Compound & Case & Theory & Remark & Result \\
\hline
amorphous In-Zn mixed oxide with a molar In-to-Zn ratio of 5:1 & In atom (bonded to 5 O; to 6 O without the defect; 2.49 Å from the defect) at an O vacancy (charge 0; the missing O was bonded to 3 In and 1 Zn; nearest metals In at 2.0 Å, In at 2.2 Å, In at 2.5 Å, Zn at 3.3 Å and In at 3.5 Å) & r²SCAN & such values missed their lab check, which had only other elements; a learned potential made the glass; it may ionize in a larger cell & quadrupole coupling C_Q of ¹¹⁵In -272 MHz; field-gradient asymmetry η 0.44 \\
amorphous In-Ga mixed oxide with a molar In-to-Ga ratio of 2:1 & Ga atom (neighbours O at 1.83, 1.88, 1.89 and 1.89 Å; nearest metal Ga at 3.10 Å; 1.94 Å from the defect) at an O vacancy (charge +2; the missing O was bonded to 2 In and 1 Ga; nearest metals Ga at 1.9 Å, In at 2.5 Å, In at 2.8 Å, In at 3.2 Å and In at 3.6 Å) & HSE06 on r2SCAN geometries & such values missed their lab check; a learned potential made the glass; includes a lasting rearrangement of the glass & quadrupole coupling C_Q of ⁷¹Ga 26.0 MHz; field-gradient asymmetry η 0.31 \\